Compound  Case  Theory  Remark  Result
freestanding (211)-oriented antipolar Pbca HfO2 thin film with a thickness of 5 cation layers  indexing cell 10.0 × 5.2 × 5.0 Å, biaxial strain: +3%, adsorbates: none  LDA on r2SCAN+rVV10 geometries  not checked against measurements  surface energy (mean of both faces, relative to the equally strained crystal) 1.6 J/m2; energy relative to the bulk monoclinic (P21/c) phase without strain 604.7 meV per cation; energy of the equally strained crystal that it was cut from relative to the bulk monoclinic (P21/c) phase without strain 135.4 meV per cation; magnitude of the difference between its faces' vacuum levels 0.62 eV
T-phase (P42/nmc) ZrO2 (110) film with 6 layers of metal ions and vacuum on both sides  1 O removed from each face of the 26 Å² slab cell with 2 Cl added for each one, indexed using cell edges of 3.6, 3.6 and 5.2 Å  r2SCAN on r2SCAN+rVV10 geometries  not checked against measurements; it may have no barrier to the lower form; only metastable  surface energy (mean of both faces, relative to the crystal and free HCl and H2O at 0 K) 1.1 J/m2; energy relative to the bulk monoclinic (P21/c) phase and free HCl and H2O at 0 K 387.8 meV per cation; energy change from the bare film (per O replaced by 2 Cl, taking up HCl and giving off H2O, negative if favorable) -1.246 eV; magnitude of the difference between its faces' vacuum levels 0.03 eV